DFT results

MgHg2 [I4/mmm], (100) surface, 9.8 Å film by GGA-PBEsol (remark: doubtful: it includes the strain energy of another functional's geometry) => surface energy 0.67 J/m²
In2AlGaS6 [R3], neutral Ga-on-In antisite defect (site 1 of 2), 30-atom cell, μ_i = μ_i(pure element) by GGA-PBE => formation energy 0.13 eV
rock salt zirconium carbide [Fm-3m], (1 1 0) facet, d_slab = 9.9 Å by r²SCAN => surface energy 3.43 J/m² [lab value: ZrC (Fm-3m): mean surface energy 0.9 J/m²]
MoCrO4 [Cmmm], (1 0 0) facet, d_slab = 6.5 Å by PET-OMat-S (machine-learned potential) (remark: not the ground state) => surface energy 1.51 J/m²
In4PN3 [P-43m], Ge-for-P substitution, 1/4 substitution by PET-OMat-S (machine-learned potential) => substitution energy 2.01 eV
SiSn [Imm2], (0 1 0) facet, 8.4-Å-thick slab passivated with hydrogen by BLYP => electron affinity 3.64 eV
ferroelectric lithium tantalate, (11-20) facet, d_slab = 7.8 Å by SevenNet-l3i5 (machine-learned potential) => surface energy 1.21 J/m²
Bi4Se5Te [C2/m], two-dimensional (2D) nanosheet, 2-layer by DFT-LDA => ionization potential 5.75 eV
Co3Au [Pm-3m], (1 1 1) facet, d_slab = 6.3 Å by MACE-MPA-0 (machine-learned potential) => surface energy 1.45 J/m²
ZnCdGaAl3O8 [R3m], neutral Al monovacancy, 28-atom cell, μ_i = μ_i(pure element) by GGA-PBEsol => formation energy 11.58 eV
Sn2GeSi3N8 [Pm], neutral Sn monovacancy (site 2 of 2), periodic cell with 28 atoms by r²SCAN0 (remark: doubtful) => calculated widest gap near the Fermi level 2.880 eV
GaAl2N3 [P-3m1], (11-20) facet, d_slab = 7.3 Å by PBEsol+D3 => electron affinity 4.34 eV
InGaNAs [R3m], C-for-N substitution, with 14.3% carbon by GGA-PBE => lattice constant a 3.688 Å, lattice constant c 19.98 Å, mean distance from the doped site to its 4 nearest neighbours 2.155 Å, change in volume per atom -0.883 %
LiAgReI6 [R3] by rev-vdW-DF2 => formation energy -0.56 eV per atom
Ru3Ga [I4/mmm], (1 0 0) facet, d_slab = 5.6 Å by r²SCAN => mean distance to the nearest neighbour 2.591 Å, distance between the film's outermost nuclei 3.779 Å, shortest distance between two atoms 2.519 Å
SrCaPBr, (110) film, about 9 Å thick (on the ordered crystal's own axes), with Zn for the outermost Ca by GGA-PBE => density of states within about 0.2 eV of the Fermi level 0.507 states/eV per atom